Computed values

tetragonal BaCaSn2O6 (space group P4/mmm, #123) by rigid-ion Morse (force field) (remark: without LO-TO splitting) => ω_max(Γ) 790 cm⁻¹
WN (space group P63mc), started as P63mc by PET-OMAD-S (machine-learned potential) => ΔHf -0.39 eV/atom [experiment: WN (phase not stated): formation enthalpy = -24 kJ/mol]
orthorhombic In2GaAlSbAs3 (space group Pmm2, #25) by GW (G0W0 from PBE) => calculated lowest direct bandgap 0.740 eV
rhombohedral CuNbO3 (space group R-3c, #167), uniaxial strain ε = -2% along [11-20] by PBE (remark: doubtful: the gap is so narrow that the bands may be inverted) => reciprocal of the direction-averaged inverse hole effective mass 2.566 mₑ
tetragonal CoCu2 (space group I4/mmm, #139), -1% biaxial strain parallel to (110) by MACE-MPA-0 (machine-learned potential) => average volume per atom 11.5 A^3/atom
VMo3N4 (space group P2/m) by PBEsol => density of states within about 0.2 eV of the Fermi energy 0.519 states/eV per atom
cadmoselite (cadmium selenide), uniaxial strain ε = -1.5% along [11-20] by LDA => min. optical phonon freq. at Γ (imag. as negative) 30.86 cm⁻¹
orthorhombic CdCoF4 (space group Cmmm, #65), ferromagnetic by rSCAN => largest local magnetic moment (spin contribution) 2.761 Bohr magnetons
trigonal TiSn2SiO8 (space group P3m1, #156), under an applied pressure of 4 GPa by PBEsol => ΔV/V -3.738 %
trigonal magnesium phosphide (space group P-3m1, #164) by PBEsol => bulk modulus B0 64 GPa
3C-SiC (space group F-43m) by r2SCAN => relative energy vs. the P3m1 polymorph -0.19 meV/atom
copper indium diselenide, ultrathin sheet, in the CuInTe2 lattice by HSEsol => ionization energy 6.23 eV
trigonal TiTa (space group P-3m1, #164) by rSCAN => average volume per atom 17.8 A^3/atom
low quartz (silicon dioxide), +1% biaxial strain parallel to (0001) by non-SCC DFTB (tight binding) => E(ε) − E(0) 0.572 meV/atom, mean biaxial stress (tension positive) 0.730 GPa
trigonal Mg2SbCl (space group P3m1, #156) by r2SCAN => electron effective mass 0.28 mₑ
GaAlN2 (space group P3m1) by HSE06@PBE => calculated lowest direct bandgap 3.651 eV
rhombohedral PbSnCSe (space group R3m, #160) by rev-vdW-DF2 => lattice parameter along the a axis 3.700 Å, cell length c 26.20 Å, ρ_calc 6.686 g/cc, mean nearest-neighbor separation 2.465 Å
monoclinic Zr2NbV2Re (space group C2/m, #12) by PET-MAD-S 1.6 (machine-learned potential) => average volume per atom 17.8 A^3/atom
orthorhombic Gd3CeO4 (space group Amm2, #38), under an applied pressure of 15 GPa by PBE => lattice parameter along the a axis 3.673 Å, lattice parameter b 7.354 Å, cell length c 10.40 Å, ρ_calc 7.987 g/cc, mean nearest-neighbor separation 2.245 Å
tetragonal Ca2SnGeF8 (space group P4mm, #99), in the Sr2SnGeF8 lattice by rVV10 => reciprocal of the direction-averaged inverse hole effective mass 4.823 mₑ
chalcopyrite zinc tin phosphide (space group I-42d, #122) by HSE06@PBE => calculated E_gap 1.66 eV [experiment: band gap = 1.66 eV]
hexagonal manganese(II) telluride (space group P63/mmc, #194), under +6.75% shear between [11-20] and [0001] by PBE => mean Fermi speed 3.445 10⁵ m/s, largest local magnetic moment (spin contribution) 4.210 Bohr magnetons [experiment: unstrained MnTe (NiAs type, P63/mmc): ordered moment = 5 μB (for Mn)]
rutile VO2 (space group P42/mnm) by PBE => density of states within about 0.2 eV of the Fermi energy 0.511 states/eV per atom, DOS spin polarization near EF 96.64 %, largest local magnetic moment (spin contribution) 1.051 Bohr magnetons
tetragonal BaCaTi2O6 (space group P4mm, #99) by r2SCAN (remark: doubtful: it relaxed to a cell whose proportions differ from the given one's by over 8%) => calculated lowest direct bandgap 2.663 eV
IrPt (space group P-3m1) by PBE => density of states within about 0.2 eV of the Fermi energy 1.490 states/eV per atom
NaScRu2O6 (space group I-42m) by optB86b-vdW (remark: doubtful: it includes the strain energy of another functional's geometry) => ΔHf -1.78 eV/atom
monoclinic ScGa2AlO6 (space group Cm, #8), +1.5% biaxial strain parallel to (001) by LDA => electron effective mass 0.36 mₑ
trigonal In3GaSe3S (space group P3m1, #156), (0001) biaxial strain, ε∥ = +1.5%, ε⊥ = 0 by PBE+D3(BJ) (remark: doubtful: the gap is so narrow that the bands may be inverted) => reciprocal of the direction-averaged inverse hole effective mass 0.107 mₑ
tetragonal AgCuAl4 (space group I422, #97) by SCAN => density of states within about 0.2 eV of the Fermi energy 0.332 states/eV per atom
β-pearl ash, uniaxial strain ε = +1% along [010] by PBE => E(ε) − E(0) 0.337 meV/atom, applied uniaxial stress (σ > 0 for tension) 0.507 GPa
AgBiO2 (space group Pmc21) by PBE => lattice parameter along the a axis 4.616 Å, lattice parameter b 5.969 Å, cell length c 4.884 Å, ρ_calc 8.610 g/cc, mean nearest-neighbor separation 2.275 Å, minimum first-shell coordination distance d_min of Ag 2.434 Å
NbP (space group P63/mmc), started as NiAs type by r2SCAN (remark: doubtful: it includes the strain energy of another functional's geometry) => relative energy vs. the I41md polymorph 75.55 meV/atom